DFT results

1. LaHg2 (P6/mmm): DFT-r2SCAN σ_abs/V for a small spherical nanoparticle in water at λ = 400–700 nm 20 μm²/μm³, σ_abs/V for a small spherical nanoparticle in water at λ = 700–1350 nm 5.1 μm²/μm³
2. Pt₆Ba₂BAs (R3̄m): DFT-r2SCAN σ_abs/V for a small spherical nanoparticle in water at λ = 400–700 nm 19 μm²/μm³, σ_abs/V for a small spherical nanoparticle in water at λ = 700–1350 nm 5.6 μm²/μm³
3. PtSr₂ (Pnnm): DFT-r2SCAN σ_abs/V for a small spherical nanoparticle in water at λ = 400–700 nm 37 μm²/μm³, σ_abs/V for a small spherical nanoparticle in water at λ = 700–1350 nm 7.0 μm²/μm³
4. Bi₃Sn₃Sr₂ (P6̄2m): r²SCAN+rVV10 σ_abs/V for a small spherical nanoparticle in water at λ = 400–700 nm 8.2 μm²/μm³, σ_abs/V for a small spherical nanoparticle in water at λ = 700–1350 nm 3.0 μm²/μm³
5. Zn₃Ru₂ (P4₁32): DFT-r2SCAN σ_abs/V for a small spherical nanoparticle in water at λ = 400–700 nm 10 μm²/μm³, σ_abs/V for a small spherical nanoparticle in water at λ = 700–1350 nm 3.4 μm²/μm³
6. PdRh₄Ru₂ (R3̄m): DFT-r2SCAN σ_abs/V for a small spherical nanoparticle in water at λ = 400–700 nm 6.5 μm²/μm³, σ_abs/V for a small spherical nanoparticle in water at λ = 700–1350 nm 1.3 μm²/μm³
7. Pt₃NbMg₂ (P4/mmm): DFT-r2SCAN σ_abs/V for a small spherical nanoparticle in water at λ = 400–700 nm 16 μm²/μm³, σ_abs/V for a small spherical nanoparticle in water at λ = 700–1350 nm 3.5 μm²/μm³
8. In₂Au₂Ba (C2/m): DFT-r2SCAN σ_abs/V for a small spherical nanoparticle in water at λ = 400–700 nm 25 μm²/μm³, σ_abs/V for a small spherical nanoparticle in water at λ = 700–1350 nm 4.8 μm²/μm³
9. Zn₂Rh (Pnma): DFT-r2SCAN σ_abs/V for a small spherical nanoparticle in water at λ = 400–700 nm 19 μm²/μm³, σ_abs/V for a small spherical nanoparticle in water at λ = 700–1350 nm 5.6 μm²/μm³
10. CoTh₂B₁₀ (Pbam): DFT-r2SCAN σ_abs/V for a small spherical nanoparticle in water at λ = 400–700 nm 14 μm²/μm³, σ_abs/V for a small spherical nanoparticle in water at λ = 700–1350 nm 8.6 μm²/μm³
11. Zr6RhAs2 (P-62m): DFT-r2SCAN σ_abs/V for a small spherical nanoparticle in water at λ = 400–700 nm 15 μm²/μm³, σ_abs/V for a small spherical nanoparticle in water at λ = 700–1350 nm 3.9 μm²/μm³
12. BiNi₂Sc₂ (P4/mbm): DFT-r2SCAN σ_abs/V for a small spherical nanoparticle in water at λ = 400–700 nm 14 μm²/μm³, σ_abs/V for a small spherical nanoparticle in water at λ = 700–1350 nm 3.8 μm²/μm³